Computed values

CCSD(T)//ωB97X-D3(BJ) run on gaseous PtOF, name: fluorooxoplatinum (remark: not checked against measurements) finished: anion vertical detachment energy = 3.78 eV
ωB97X-D3(BJ) run on vapor-phase conversion of Rh(CH2CHCH2)(CO)2 and Al(CH3)3 into Rh(CH3)(CO)2 and Al(CH2CHCH2)(CH3)2 by exchange of ligands finished: Rh-C distance (new bond in the first product) = 2.04 Å, Rh-C Mayer bond order (new bond in the first product) = 0.86, Hirshfeld charge on the Rh in the first product = 0.23 e, Al-C distance (new bond in the second product) = 2.00 Å, Al-C Mayer bond order (new bond in the second product) = 1.48, Hirshfeld charge on the Al in the second product = 0.49 e